Computed values

compound & space group & case & theory & remark & result \\
\hline
gallium monoarsenide & F-43m, #216 & interstitial O at the core of the pure-edge Lomer dislocation with Ga core atoms, Burgers vector 1/2⟨110⟩, line along ⟨110⟩, glide plane (001), core structure: 5/7 ring, one defect per 16.0 Å of line & r²SCAN & the crystal between the cell's cores is strongly sheared & distance from O to its nearest atom (in the bulk, charge 0) 1.75 Å; Löwdin charge of O (in the bulk, charge 0) -0.73 e; relaxation volume (in the bulk, charge 0) 13.2 Å³ \\
cobalt monosilicide & P2_13, #198 & B20 structure, shear on the (001) plane in the [010] direction, all other stress components relaxed to zero & GGA-PBEsol & not checked against measurements & engineering shear strain at the peak stress 16.6 % \\
hafnium zirconate & Pc, #7 & vacancy-W pair (V_O–W_Hf), polar orthorhombic phase, Hf and Zr in alternate (001) planes, charge +1, spin 1/2, on the O site with 2 Hf and 2 Zr at a mean 2.19 Å, about C1 symmetry, nucleus: Zr with 6 O at 2.03 to 2.34 Å, 3.35 Å from the atom with the most spin & DD-PBE0 on HSE06 geometries & not checked against measurements; the sign means little, as η is near 1 & quadrupole coupling eQVzz/h of ⁹¹Zr -28.2 MHz \\
polar orthorhombic (Pca21) ZrO2 with Y on 3.12% of the cation sites and H on 1.56% of the anion sites & - & stress-free, one quasi-random Zr31YO63H cell, uniform polarization reversal with oxygen crossing the cation planes, through Pbcm & r2SCAN+rVV10 & - & volume per cation site (at the transition state) 33.19 Å³; calculated band gap (at the transition state) 4.51 eV \\
freestanding ZrO2 membrane with (001) faces and 6 cation layers, derived from the tetragonal P42/nmc polymorph & - & 4 adsorbed H2O per face per 26 Å² surface unit cell, indices based on a 3.6 × 3.6 × 5.2 Å unit cell & LDA on r2SCAN+rVV10 geometries & the same calculation in r2SCAN+rVV10 missed its lab check; the bare film is only metastable; it may have no barrier to the lower form; only metastable & energy change from the bare film (per H2O taken up, negative if favorable) -1.383 eV \\
surface dissociation step Hf(NH2)Br2* + * → Hf(NH)Br2* + H* on Hf/N-terminated HfN(100) & - & - & RPBE//rev-vdW-DF2 & the barrier may be too low, as DFT didn't follow the whole path & activation barrier from the adsorbed reactant 0.68 eV \\
fluorine-passivated Si(100)-2×1 surface with a single F on every dimer atom & - & N atom (bonded to 2 C and Zr; one of 3 alike) of intact adsorbed Zr(NMe2)4, 0.85 nm⁻² coverage & HSE06 ΔSCF on r2SCAN+rVV10 geometries & not checked against measurements; at best metastable, as a reacted form is lower & core-level N 1s binding-energy shift (relative to N bonded to 2 C and Zr in gaseous Zr(NMe2)4) 0.75 eV \\
Si3Ge in the P-4m2 structure with 0.521% substitution of Si by Bi (1.9×10²⁰ cm⁻³) & - & ordered alloy host, neutral periodic dopants, site surrounded by 2 Si and 2 Ge, undoped r2SCAN lattice kept, Wyckoff site symmetry mm2, no SOC & r²SCAN & the same calculation in HSE06 missed its lab check; another form is close in energy, and other methods may prefer it; the sampled k-points may miss some valleys & Fermi level above the valence band edge 0.757 eV; optical effective mass of the electrons 0.471 m_e; unscreened plasma energy 0.743 eV \\